First-principles data

formula, symmetry, system, functional, ΔE_f [eV per atom]
Bi2Se2ICl, P3m1, 1 + 1 superlattice, optPBE-vdW, -0.68